Computed values

Calculations on neutral v(Pd) (10-fold site) in Pd7BiAs2 in Fmmm (30-atom cell) with mTASK yield a near-Fermi-level density of states (DOS, window half-width ≈ 0.4 eV) of 0.420 states/eV per atom. With GGA-PBEsol, we obtain for neutral Fe(Pd) (next to 4 Fe and 8 Pd) in FePd7 in I4/mmm (32-atom cell) a near-Fermi-level density of states (DOS, window half-width ≈ 0.4 eV) of 1.075 states/eV per atom, a spin polarisation near the Fermi level of -18.09 %, a total spin magnetic moment of the cell of 23.71 Bohr magnetons and a largest single-site spin moment (m_max) of 3.285 Bohr magnetons. With r2SCAN+rVV10, we obtain for TiNi2Cu in P4/mmm a near-Fermi-level density of states (DOS, window half-width ≈ 0.4 eV) of 0.459 states/eV per atom. With revTPSS, we obtain for ScTiSi in P4/nmm a near-Fermi-level density of states (DOS, window half-width ≈ 0.4 eV) of 0.900 states/eV per atom. Calculations on Sb substituting for Se (site 2 of 3) in a sheet of CuNb2Se6 (1 in 18) with GGA-PBEsol yield a near-Fermi-level density of states (DOS, window half-width ≈ 0.4 eV) of 0.429 states/eV per atom. With r²SCAN, we obtain for O(N) (site 6 of 8) in Zn3Al2Si3N8 in Pm (1 in 16) a near-Fermi-level density of states (DOS, window half-width ≈ 0.4 eV) of 0.186 states/eV per atom. With r²SCAN, we obtain for Sb(Sn) in La2Pt3Sn in P63/mmc (1 in 6) a near-Fermi-level density of states (DOS, window half-width ≈ 0.4 eV) of 0.630 states/eV per atom. Calculations on Sb(Cr) in Cr2Ir in Fd-3m (1 in 16) with LAK yield a near-Fermi-level density of states (DOS, window half-width ≈ 0.4 eV) of 0.772 states/eV per atom. Calculations on Rh3Sn in Pm-3m with HSE yield a near-Fermi-level density of states (DOS, window half-width ≈ 0.4 eV) of 0.570 states/eV per atom. Calculations on Ge(Al) in Co2AlSi2 in P-3m1 (1 in 9) with r2SCAN+SOC yield a near-Fermi-level density of states (DOS, window half-width ≈ 0.4 eV) of 0.302 states/eV per atom. Calculations on Mn4GeS8 in F-43m with GGA-PBEsol yield a near-Fermi-level density of states (DOS, window half-width ≈ 0.4 eV) of 0.366 states/eV per atom, a spin polarisation near the Fermi level of 31.48 %, a Hill-averaged shear modulus G_H of 47.91 GPa, a polycrystalline Young's modulus (Hill) of 121.6 GPa, a c11 of 140.9 GPa and a c12 of 61.38 GPa. Calculations on Nb2W5C2N5 in P-6m2 with LDA+SOC yield a near-Fermi-level density of states (DOS, window half-width ≈ 0.4 eV) of 0.337 states/eV per atom. With DFT-LDA, we obtain for TiMo2Si2Ge4 in C2 a near-Fermi-level density of states (DOS, window half-width ≈ 0.4 eV) of 0.397 states/eV per atom. Calculations on a neutral Ag-on-Ni antisite in Ni2AgZnF8 in Cmmm (24-atom cell) with DFT-LDA (remark: not the ground state) yield a near-Fermi-level density of states (DOS, window half-width ≈ 0.4 eV) of 0.673 states/eV per atom, a total spin magnetic moment of the cell of 0.000 Bohr magnetons and a largest single-site spin moment (m_max) of 0.000 Bohr magnetons. With rev-vdW-DF2, we obtain for purple plague (AuAl2) a near-Fermi-level density of states (DOS, window half-width ≈ 0.4 eV) of 0.302 states/eV per atom. Calculations on neutral v(Hf) in Ba3YHf2O9 in P-3m1 (30-atom cell) with HSE yield a near-Fermi-level density of states (DOS, window half-width ≈ 0.4 eV) of 0.749 states/eV per atom. Calculations on Tl substituting for Al (7-fold site) in SrZn2Al5 in Immm (1 in 20) with TM yield a near-Fermi-level density of states (DOS, window half-width ≈ 0.4 eV) of 0.296 states/eV per atom. With r²SCAN, we obtain for RuPtNi3Al5 in P4mm a near-Fermi-level density of states (DOS, window half-width ≈ 0.4 eV) of 0.401 states/eV per atom. With TM, we obtain for Zr substituting for Ti in B19 TiPt in Pmma (6.25% Zr) a near-Fermi-level density of states (DOS, window half-width ≈ 0.4 eV) of 0.963 states/eV per atom. With HISS, we obtain for AuIn2 in Fm-3m a near-Fermi-level density of states (DOS, window half-width ≈ 0.4 eV) of 0.284 states/eV per atom. With WC, we obtain for Pb2CdHgSn4Se8 in P2/m a near-Fermi-level density of states (DOS, window half-width ≈ 0.4 eV) of 0.200 states/eV per atom. With vdW-DF2, we obtain for Ta(W) in W4MoO12 in I4/mmm (1 in 8) a near-Fermi-level density of states (DOS, window half-width ≈ 0.4 eV) of 0.368 states/eV per atom, a spin polarisation near the Fermi level of -18.09 % and a largest single-site spin moment (m_max) of 0.858 Bohr magnetons. With r²SCAN, we obtain for neutral Ge(Si) (site 2 of 2) in SnGe3Si in Cm (30-atom cell) a near-Fermi-level density of states (DOS, window half-width ≈ 0.4 eV) of 0.041 states/eV per atom. Calculations on As(Te) (3-fold site) in Rb2Cu2HfTe4 in C2/m (12.5% As) with HSE (remark: doubtful) yield a near-Fermi-level density of states (DOS, window half-width ≈ 0.4 eV) of 0.184 states/eV per atom.